{"formula": "ZrV₂O₆", "sg": "No. 12", "xc": "r2SCAN+U", "largest atomic moment [μB]": 0.76, "magnetisation [T]": 0.00, "lead of parallel spins over the best other order [meV per magnetic atom]": -11}
{"formula": "CrVO4", "sg": "P2/c", "observed": "CrVO4 (Cmcm): ordered moment = 2.1 μB (for Cr, 4.2 K)", "xc": "r2SCAN+U", "largest atomic moment [μB]": 2.34, "magnetisation [T]": 0.00, "lead of parallel spins over the best other order [meV per magnetic atom]": -4}